Simulation summary

oxygen interstitial (O_i) in amorphous In-Ga oxide with In:Ga = 1:5, where it rests as peroxide at charge 0, bond lengths O–Ga 1.87, 2.12 Å on one end and O–Ga 1.89 Å on the other by DFT-r2SCAN (remark: a learned potential made the glass; not checked against measurements, and a related check on crystals missed; one site in one model; includes a lasting rearrangement of the glass) => (0/-2) CTL above the VBM 0.77 eV
ordered Hf0.5Zr0.5O2 (P-1, no. 2), Sc incorporated on the Hf sublattice, alloy with an ordered atomic arrangement by DD-RSH-CAM (remark: less sure for a partly filled d or f shell; this method missed its lab check) => (+1/-1) CTL above the VBM 1.67 eV, (+1/-1) CTL below the CBM 4.85 eV
luzonite Ga3AlAs4 (P-43m), Ta on Al's site, an ordered alloy by DFT-HSE06 (remark: spin-orbit coupling matters here, and is left out; less sure for a partly filled d or f shell; a charge may not be stable) => (+2/+1) CTL above the VBM 0.24 eV, (+2/+1) CTL below the CBM 1.43 eV
Zn on Sn's site beside a vacancy of S in free-standing monolayer 1T-SnS2 by r2SCAN+rVV10 (remark: such values missed their lab check) => (0/-1) CTL above the VBM 2.18 eV, (0/-1) CTL below the CBM -0.23 eV, ε(0/-1) vs. vacuum -4.93 eV, (-1/-2) CTL above the VBM 2.59 eV, (-1/-2) CTL below the CBM -0.64 eV, ε(-1/-2) vs. vacuum -4.52 eV
zinc-blende SiGe (F-43m), C on Si's site next to a vacancy of Ge, an ordered alloy, net spin 0 μB at charge 0 and 1 μB at charge -1 by DFT-r2SCAN (remark: the same atoms are lower as another defect; the spin is unsure; may be a broken-symmetry spin state; this method missed its lab check) => (0/-1) CTL above the VBM 0.25 eV, (0/-1) CTL below the CBM 0.52 eV
zinc-blende GaP (F-43m), Ag on Ga's site, in its lowest form at each charge by DD-r2SCAN (remark: not checked against measurements) => (-1/-2) CTL above the VBM 0.88 eV, pressure coefficient of ε(-1/-2) − E_V 5 meV/GPa, d(E_C − E_T)/dp, -1/-2 level -23 meV/GPa
B-Nb2O5, Ni incorporated on the Nb sublattice by r2SCAN with HSE06 band edges (remark: less sure for a partly filled d or f shell; a charge may not be stable; the host's gap is unsure; this method missed its lab check) => (+2/+1) CTL above the VBM 1.28 eV, (+2/+1) CTL below the CBM 2.78 eV, (+1/0) CTL above the VBM 1.39 eV, (+1/0) CTL below the CBM 2.67 eV, (0/-1) CTL above the VBM 1.40 eV, (0/-1) CTL below the CBM 2.66 eV
OH on S's site in free-standing monolayer GeS (puckered) by r2SCAN+rVV10 (remark: such values missed their lab check) => (+1/0) CTL above the VBM 0.89 eV, (+1/0) CTL below the CBM 1.09 eV, ε(+1/0) vs. vacuum -4.44 eV, (0/-1) CTL above the VBM 1.36 eV, (0/-1) CTL below the CBM 0.62 eV, ε(0/-1) vs. vacuum -3.98 eV
β-Ga2O3 (C2/m), Mo on Ga's site, on the Ga site with 6 O neighbours at a mean 2.00 Å, net spin 2 μB at charge +1 and 3 μB at charge 0 by DFT-r2SCAN (remark: this method missed its lab check) => (+1/0) CTL above the VBM 2.38 eV, (+1/0) CTL below the CBM 0.64 eV
ordered In0.5Al0.5P (P-4m2, no. 115), Ni incorporated on the Al sublattice by DFT-HSE06 (remark: less sure for a partly filled d or f shell; this method missed its lab check) => (0/-1) CTL above the VBM 0.27 eV, (0/-1) CTL below the CBM 1.99 eV, (-1/-2) CTL above the VBM 1.77 eV, (-1/-2) CTL below the CBM 0.49 eV
Si on Se's site in free-standing monolayer 1T-SnSe2 by DFT-HSE06 (remark: the same atoms are lower as another defect; such values missed their lab check) => (0/-2) CTL above the VBM 2.04 eV, (0/-2) CTL below the CBM -0.52 eV, ε(0/-2) vs. vacuum -4.53 eV
GaN, Mn incorporated on the Ga sublattice next to Ca incorporated on the Ga sublattice, net magnetization 4 μB (q = -1), 5 μB (q = -2) by DFT-r2SCAN (remark: the pair isn't bound at some charges; this method missed its lab check) => (-1/-2) CTL above the VBM 2.22 eV, (-1/-2) CTL below the CBM 0.14 eV